DFT results

We ran r²SCAN+rVV10 on a Cl atom (in Cl3In; bonded to In, and to Si of the surface) of reacted InCl3 (inserted into a surface Ge-Si bond) on Si0.5Ge0.5(100)-(2×1), with one H on each dimer atom (coverage 0.82 per nm²) (remark: one random arrangement of the alloy; other products may be lower) and found that its d_Cl-In is 2.74 Å, its Cl–Si(surf) bond length is 2.12 Å and its vertical distance above the highest heavy atom of the adsorbate-free surface is 1.9 Å.